Simulation summary

According to r2SCAN with half a core hole, an O atom (neighbours In at 2.01 Å (which has 4 O), In at 2.09 Å (5 O), In at 2.12 Å (5 O)) in amorphous In-Ga-Zn oxide (In:Ga:Zn = 2:1:1) (defect-free, quenched sample 1, 1 eV broadening, energy scale calibrated to ZnO's measured peak) (remark: such values missed their lab check; a learned potential made the glass) has an O K-edge XANES onset energy at σ = 0.25 Mb of 531.11 eV, a spectral centroid E_c of the oxygen K-edge absorption in the range 528 to 548 eV of 538.38 eV, an O K-edge XAS peak position (1st of 3 peaks) of 532.6 eV, an energy of the 2nd of 3 maxima in the oxygen K-edge X-ray absorption spectrum of 535.8 eV and a photon energy at the 3rd of 3 O K-edge absorption maxima of 537.9 eV.
According to LAK with a full core hole on r2SCAN geometries, an O atom (neighbours Ga at 1.91 Å (which has 5 O), Zn at 1.99 Å (4 O), In at 2.01 Å (5 O)) in amorphous InGaZnO4 (defect-free, quenched sample 2, 1 eV broadening, energy scale calibrated to ZnO's measured peak) (remark: such values missed their lab check; a learned potential made the glass) has an O K-edge XANES onset energy at σ = 0.25 Mb of 531.17 eV, a spectral centroid E_c of the oxygen K-edge absorption in the range 528 to 548 eV of 538.36 eV, an O K-edge XAS peak position (1st of 4 peaks) of 534.6 eV, an energy of the 2nd of 4 maxima in the oxygen K-edge X-ray absorption spectrum of 535.8 eV, a photon energy at the 3rd of 4 O K-edge absorption maxima of 540.8 eV and a photon energy of the 4th of 4 absorption maxima at the oxygen K edge of 543.1 eV.